Simulation summary

With HSE06 on r2SCAN geometries, we obtain for a Zn atom (bonded to 4 O; 3.42 Å from the defect) at interstitial H (charge +1; as a hydroxyl; nearest metals Zn at 2.3 Å, In at 2.6 Å, Ga at 2.6 Å, Zn at 2.7 Å and In at 3.0 Å) in amorphous InGaZnO₄ cooled from the melt at 270 K/ps (remark: such values missed their lab check; a learned potential made the glass) a ⁶⁷Zn quadrupolar coupling constant C_Q of -23.7 MHz.